The etch step (*O)SiF3 + HF(g) → *OH + SiF4(g) (HF breaking the last Si-O back bond; once the site has reacted with 2 HF) on α-cristobalite SiO₂ (101) slab, NH₂ coverage 4.9 nm⁻² (1.63 nm² cell) was studied in r2SCAN+rVV10 (remark: the surface is metastable, as it has a lower form; charges from the smooth valence density), where its transition-state Bader charge q of the reacting silicon atom equals 3.30 e, its transition-state Bader charge q of the reacting oxygen atom equals -1.55 e, its transition-state Bader charge q of the reacting fluorine atom equals -0.86 e and its transition-state Bader charge q of the reacting hydrogen atom equals 0.67 e.
Within r2SCAN+rVV10, the reaction SiH2Cl2(g) → SiH2Cl* + Cl* (dissociative adsorption; SiH2Cl goes to the In adatom and Cl to the In rest atom) at an adatom and the nearest rest atom (bare In and bare In) on clean (2×2)-reconstructed InN(0001) with indium adatoms (1.30 nm² cell) is found to have a transition-state Bader charge of the reacting Si atom of 2.58 e and a transition-state Bader charge of the reacting Cl atom of -0.78 e.